one-shot HSE06 on r2SCAN+rVV10 orbitals and geometries predicts that an m-Hf₀.₅Zr₀.₅O₂ (111) slab in vacuum (P21/c, 5 cation layers) (alternating Hf and Zr planes, 3 NH₃ adsorbed per 49 Å² cell on each surface) (remark: not checked against measurements) has a γ_surf (mean of both faces, relative to the crystal and free NH3 at 0 K) of 0.50 J m⁻², an E_rel w.r.t. monoclinic P21/c bulk and NH₃(g) at 0 K of 152.5 meV per cation and a ΔE per adsorbed NH₃ with respect to the clean film (negative when adsorption is favored) of -0.810 eV.